At the r2SCAN-D4//ωB97X-D3(BJ) level, the protolytic elimination of HF from MoF6 + CH3CH2OH to form Mo(CH3CH2O)F5 in the gas phase (remark: the same calculation in ωB97M-V missed its lab check on activation energies) shows an enthalpy of the singlet transition state relative to the separated reactants at 298 K of 24.8 kJ/mol.
At the transition-state theory with Eckart tunneling on PBE0-D3(BJ)//ωB97X-D3(BJ) level, the exchange reaction SiHBr3(g) + BH3(g) → SiH2Br2(g) + BH2Br(g) (remark: not checked against measurements) shows a log10(k∞/cm³ molecule⁻¹ s⁻¹) at 100 °C of -17.6, a log10(k∞/cm³ molecule⁻¹ s⁻¹) at 200 °C of -16.7, a log10(k∞/cm³ molecule⁻¹ s⁻¹) at 300 °C of -16.1 and a log10(k∞/cm³ molecule⁻¹ s⁻¹) at 400 °C of -15.6.
At the r2SCAN ΔSCF level, an O atom (neighbours Ga at 1.86 Å (which has 4 O), In at 2.17 Å (5 O), In at 2.22 Å (7 O), In at 2.41 Å (7 O)) in amorphous indium gallium oxide with an atomic In:Ga ratio of 2:1 (defect-free, quenched sample 4) (remark: not checked against measurements; a learned potential made the glass) shows an EB(O 1s) − ⟨EB(O 1s, defect-free film)⟩ of -0.07 eV.
At the r2SCAN with HSE06 band edges level, a bismuth dopant on a phosphorus site in cubic ordered Ga0.75Al0.25P in P-43m (an ordered alloy) shows an only stable charge state of 0.00 e.